Calculated properties

r2SCAN on HSE06 geometries predicts that the Hf-Hf pair (Hf(Al)–Hf(Al)) in alpha-Al2O3 (R-3c) (charge 0, spin 1, about Ci symmetry, nucleus: Al with 6 O at 1.83 to 1.99 Å, 2.9 Å from the atom with the most spin, mean of 2 alike) (remark: the ground state is unsure; the isotropic part lacks core polarization) has an a_iso(²⁷Al) of 4.32 MHz and a ²⁷Al anisotropic hyperfine constant b (A∥ = a + 2b) of 0.36 MHz.
DD-PBE0 on HSE06 geometries gives Ta substituting for Al (Ta(Al)) in wurtzite AlN (P63mc) (charge 0, spin 1, about C3v symmetry, nucleus: Al with 4 N at 1.86 to 1.90 Å, 3.19 Å from the atom with the most spin, mean of 6 alike) (remark: the isotropic part lacks core polarization) an a_iso(²⁷Al) of 9.38 MHz and a ²⁷Al anisotropic hyperfine constant b (A∥ = a + 2b) of 0.75 MHz.